formula & symmetry & system & functional & ground-state Bader charge of Te [e] & shift in the QTAIM atomic charge of Te from its value in the defect-free crystal [e] \\
\hline
zincblende CdTe & No. 216 & chlorine–silver defect pair (Cl_Te–Ag_Cd), charge 0, atom: Te with 1 Ag at 2.71 Å and 3 Cd at 2.80 to 2.82 Å, 2.7 Å from the defect & r2SCAN meta-GGA & -0.53 & 0.07 \\